r²SCAN+rVV10 predicts that the band of the O-H stretch of OH bonded to Ga (one mode per cell) at the reacting site before the step O-H* + O-SiH2(NEt2)* → (O)2SiH2* + HNEt2 (earlier: SiH2(NEt2)2 binds at O-H and loses NEt2 as HNEt2) on amorphous InGaZnO$_{4}$ with a surface OH density of 6.9 nm⁻² (1.2 nm² per periodic cell) (remark: one small patch, and a learned potential made the glass) has an average bond length for the stretching mode of 0.963 Å and a longitudinal interatomic force constant (Cartesian IFC) of the bond of 49.8 eV/Å².
HSE06-D3(BJ) gives the band of the symmetric N-H stretch of hydrogen-bonded NH2 bonded to Si (one mode per cell) at the reacting site after the step N-H* + RuCp2 → N-Ru(C5H5)* + CpH on β-Si$_{3}$N$_{4}$(0001) functionalized with NH$_{2}$ at 6.0/nm² and NH at 6.0/nm² (1.5 nm² per periodic cell) (remark: the product may have lower forms) an average bond length for the stretching mode of 1.010 Å.
r²SCAN+rVV10 gives the band of the Hf-O stretch of OH bonded to Hf and Zn (one mode per cell) at the reacting site after the step O-H* + ZnEt2 → O-ZnEt* + C2H6 on HfO$_{2}$(-111) (monoclinic, hydroxylated, terminal OH 2.3/nm², bridging OH 2.3/nm²) (1.3 nm² per periodic cell) (remark: the product may have lower forms) an average bond length for the stretching mode of 2.089 Å and a longitudinal interatomic force constant (Cartesian IFC) of the bond of 9.1 eV/Å².
PBEsol gives the band of the antisymmetric Ti-N stretch of N bonded to two C, Ir and Ti (mixed with the skeletal bend at N bonded to two C, Ir and Ti; one mode per cell) at the reacting site after the step Ti(NMe2)4 → Ti(NMe2)3* + NMe2* on uncovered (111) face of iridium (1.0 nm² per periodic cell) (remark: the product may have lower forms) an average bond length for the stretching mode of 2.030 Å.
r²SCAN+rVV10 gives the band of the symmetric Si-Cl stretch of Cl bonded to Si (mixed with the Si-Si stretch of SiH bonded to two Cl and Si; one mode per cell) at the reacting site after the step SiHCl3(g) → SiHCl2* + Cl* (at two neighbouring top atoms (bare Si and bare Si)) on otherwise hydrogen-terminated Si(111) surface (1.2 nm² per periodic cell) (remark: the product may have lower forms) an average bond length for the stretching mode of 2.051 Å, a longitudinal interatomic force constant (Cartesian IFC) of the bond of 14.7 eV/Å² and a weight of the assigned motion in the band of 67 %.
rev-vdW-DF2 predicts that the band of the Si-O stretch of OH bonded to Hf and Si (one mode per cell) at the reacting site after the step Hf-O-H* + ZnEt2 → Hf-O-ZnEt* + C2H6 (earlier: HfCl4 binds at O-H and loses Cl as HCl, then H2O replaces the grafted group's Cl with OH, releasing HCl (three times)) on α-cristobalite SiO2(101) with 4.9 single silanols per nm² (1.6 nm² cell) (remark: the product may have lower forms) has an average bond length for the stretching mode of 1.680 Å.
PBEsol gives the band of the antisymmetric Si-C stretch of CH3 bonded to Mo and Si (one mode per cell) at the reacting site after the step SiMe3(NMe2) → SiMe3* + NMe2* on uncovered (110) face of molybdenum (1.1 nm² per periodic cell) (remark: the product may have lower forms) an average bond length for the stretching mode of 1.923 Å.
r²SCAN+rVV10 gives the band of the O-H stretch of OH bonded to two Al (2 modes per cell) at the reacting site before the step O-H* + (O)2HfCl2* → (O)3HfCl* + HCl (earlier: HfCl4 binds at O-H and loses Cl as HCl, then the grafted group loses Cl as HCl to another O-H) on α-Al$_{2}$O$_{3}$(0001) (hydroxylated, bridging OH: 15.3 nm⁻²) (1.4 nm² per periodic cell) an average bond length for the stretching mode of 0.962 Å and a longitudinal interatomic force constant (Cartesian IFC) of the bond of 49.0 eV/Å².
PBEsol predicts that the band of the Ti-O stretch of O bonded to Mo and Ti (the lower in wavenumber of 2 such; one mode per cell) at the reacting site after the step MoO2Cl2 → MoO2Cl* + Cl* on bare TiN(100) surface (1.2 nm² per periodic cell) (remark: the product may have lower forms) has an average bond length for the stretching mode of 2.015 Å.
rev-vdW-DF2 predicts that the band of the symmetric B-Cl stretch of Cl bonded to B and Ru (mixed with the Ru-B stretch of B bonded to two Cl and three Ru; one mode per cell) at the reacting site after the step BCl3 → BCl2* + Cl* on bare Ru(0001) (1.0 nm² cell) (remark: the product may have lower forms) has an average bond length for the stretching mode of 1.883 Å.
PBEsol gives the band of the antisymmetric Mo-Cl stretch of Cl bonded to Mo and W (one mode per cell) at the reacting site before the step MoCl4* → MoCl3* + Cl* (earlier: MoCl5 dissociates at its bond to Cl) on bare W(110) (1.1 nm² cell) an average bond length for the stretching mode of 2.413 Å.